We ran r2SCAN on a (100)-oriented Sr₂GdO₄ surface (space group Pbam) (terminated by Sr over O) and found that its work function Φ is 2.2 eV.
We ran r2SCAN on a (001)-oriented LaRhAs surface (space group I4₁md) (terminated by La over As) and found that its work function Φ is 2.4 eV.
When a (001)-oriented SbTeSe surface (space group C2/m) (terminated by half a layer of Sb over Se) is calculated with r²SCAN+rVV10, the work function Φ is 5.2 eV.
When a (101)-oriented TiRhPtIn surface (space group I-4m2) (terminated by half a layer of Rh over Ti) is calculated with r2SCAN, the work function Φ is 4.1 eV.
When a (111)-oriented zincblende mercuric selenide surface (space group F-43m) (terminated by Hg over Se) is calculated with r²SCAN+rVV10, the work function Φ is 3.3 eV.
We ran r2SCAN on a (110)-oriented ScB₄ surface (space group P4/mbm) (terminated by half a layer of Sc₂B₂ over B) and found that its work function Φ is 3.4 eV.
We ran r2SCAN on the (0001) surface of Zr5Sn3P (space group P63/mcm) (ending in Zr2P over Zr3Sn3) and found that its work function Φ is 3.3 eV.
We ran r2SCAN on a (100)-oriented Pt₅SnSi surface (space group P4/mmm) (terminated by Pt₃Si over Pt₂Sn) and found that its work function Φ is 5.3 eV.
We ran r2SCAN on a (101)-oriented Fe₇Zn surface (space group I4/mmm) (terminated by half a layer of Zn over Fe) and found that its work function Φ is 4.3 eV.
We ran r2SCAN on a (111)-oriented CaCr₂Al₂₀ surface (space group Fd-3m) (terminated by Ca over 3 Al) and found that its work function Φ is 3.5 eV.
When a (10-10)-oriented La₃NiWO₆S₃ surface (space group P6₃/m) (terminated by S over S and La) is calculated with r2SCAN, the work function Φ is 5.2 eV.
When a (001)-oriented Zr₄CoP surface (space group P4/mcc) (terminated by half a layer of CoP over 4 Zr) is calculated with r2SCAN, the work function Φ is 4.1 eV.
We ran r2SCAN on the (001) surface of Ta3Ge (space group P42/n) (ending in Ge (out of TaGe) over Ta (out of TaGe) and Ta) and found that its work function Φ is 4.4 eV.
We ran r2SCAN on a (101)-oriented Ag₄TeSe₅ surface (space group I4/m) (terminated by Ag over Se, Ag and Se) and found that its work function Φ is 5.2 eV.
We ran r2SCAN on a (100)-oriented L10 MnGa surface (space group P4/mmm) (terminated by half a layer of Ga over Mn) and found that its work function Φ is 4.5 eV.
We ran r2SCAN on a (110)-oriented ScMgCo₄ surface (space group F-43m) (terminated by half a layer of Co over ScMgCo₂) and found that its work function Φ is 4.0 eV.